Rb2VMnF6 (Fm-3m)
functional: TPSSh
net magnetization: 0.20 μB/atom

KNaZn3O4 (Cm)
functional: HSE06
calculated Eg^dir: 2.853 eV

Zr2Ti3MoC6 (P4/mmm)
functional: HSE06
calculated band gap Eg: 0.00 eV

Cd2BiSbO6 (R-3)
functional: HISS
calculated Eg^dir: 3.790 eV